Na2Li2ZrO4 (C2/m, no. 12) / MACE-MPA-0+D3(BJ) (machine-learned potential) / E_form: -2.47 eV/atom